Computed values

Task: estimate the MACE-MPA-0 (machine-learned potential) result for zinc telluride (ZnTe) in F-43m (uniaxial strain ε = +1.5% along [110]).
Answer: total energy per atom referenced to zero strain 1.141 meV atom⁻¹ and axial stress under uniaxial loading (tensile positive) 0.810 GPa